ZrSnS4 (space group P2/m)
functional: PET-OMat-S+D3(BJ) (machine-learned potential)
shear modulus (Hill average): 22.75 GPa
Young's modulus (Hill average): 57.35 GPa

Sn4PbGeTe6 (space group C2/m)
functional: PET-OMat-S (machine-learned potential)
shear modulus (Hill average): 21.32 GPa
Young's modulus (Hill average): 53.56 GPa
highest zone-centre vibration of the computed cell: 131.1 cm⁻¹
energy of mixing from Sn2GeTe3 and Sn2PbTe3 in the P-3m1 structure: 6.350 meV/atom
Poisson's ratio (Hill average): 0.256
longitudinal speed of sound in a polycrystal: 3.162 km/s

Ba2Mg (space group I4/mcm)
functional: MACE-MPA-0 (machine-learned potential)
shear modulus (Hill average): 4.28 GPa
Young's modulus (Hill average): 11.19 GPa
elastic constant C11: 15.00 GPa
elastic constant C12: 8.57 GPa
elastic constant C13: 7.51 GPa
elastic constant C33: 11.54 GPa

ordered Ge0.375Sn0.25Si0.375 (space group Cm)
functional: SevenNet-l3i5 (machine-learned potential)
shear modulus (Hill average): 27.36 GPa
Young's modulus (Hill average): 71.69 GPa
highest zone-centre vibration of the computed cell: 414.5 cm⁻¹
energy of mixing from Ge3Si5 and Ge3Sn5 in the Cm structure: 65.64 meV/atom

ordered CdSi0.5Ge0.5As2 (space group I-4)
functional: GGA-PBE
shear modulus (Hill average): 28.46 GPa
Young's modulus (Hill average): 72.88 GPa
highest zone-centre vibration of the computed cell: 354.3 cm⁻¹
energy of mixing from CdSiAs2 and CdGeAs2 in the I-42d structure: -0.400 meV/atom
Poisson's ratio (Hill average): 0.280
longitudinal speed of sound in a polycrystal: 4.301 km/s

Sc2AlN3 (space group P21/m)
functional: PET-OMat-S (machine-learned potential)
shear modulus (Hill average): 139.1 GPa
Young's modulus (Hill average): 340.8 GPa
highest zone-centre vibration of the computed cell: 693.7 cm⁻¹

K4CdAsP (space group R3m)
functional: PET-OMat-S (machine-learned potential)
shear modulus (Hill average): 7.38 GPa
Young's modulus (Hill average): 19.09 GPa
highest zone-centre vibration of the computed cell: 315.1 cm⁻¹
energy of mixing from K4CdP2 and K4CdAs2 in the R-3m structure: 1.003 meV/atom
Poisson's ratio (Hill average): 0.292
longitudinal speed of sound in a polycrystal: 3.288 km/s

Zr4TaC5 (space group I4/mmm)
functional: SevenNet-l3i5 (machine-learned potential)
shear modulus (Hill average): 155.0 GPa
Young's modulus (Hill average): 382.2 GPa
elastic constant C11: 438.2 GPa
elastic constant C12: 173.0 GPa
elastic constant C13: 103.9 GPa
elastic constant C33: 508.3 GPa

CuAu-ordered Al0.5Ga0.5N (space group P-4m2)
functional: GGA-PBEsol
shear modulus (Hill average): 112.1 GPa
Young's modulus (Hill average): 282.3 GPa
energy of mixing from GaN and AlN in the F-43m structure: 1.487 meV/atom
Poisson's ratio (Hill average): 0.259
longitudinal speed of sound in a polycrystal: 8.525 km/s
transverse speed of sound in a polycrystal: 4.861 km/s

Ge3Si3N8 (space group R3)
functional: MACE-MPA-0+D3(BJ) (machine-learned potential)
shear modulus (Hill average): 119.0 GPa
Young's modulus (Hill average): 303.2 GPa
elastic constant C11: 410.1 GPa
elastic constant C12: 145.0 GPa
elastic constant C13: 115.9 GPa
elastic constant C33: 444.0 GPa

ordered MgSn0.5Si0.5N2 (space group P21)
functional: GGA-PBEsol
shear modulus (Hill average): 77.81 GPa
Young's modulus (Hill average): 198.5 GPa
highest zone-centre vibration of the computed cell: 855.5 cm⁻¹
Poisson's ratio (Hill average): 0.275
longitudinal speed of sound in a polycrystal: 7.645 km/s
transverse speed of sound in a polycrystal: 4.256 km/s

Co2AgCu (space group P4mm)
functional: MACE-MPA-0 (machine-learned potential)
shear modulus (Hill average): 45.91 GPa
Young's modulus (Hill average): 122.5 GPa
elastic constant C11: 205.4 GPa
elastic constant C12: 63.94 GPa
elastic constant C13: 111.0 GPa
elastic constant C33: 130.7 GPa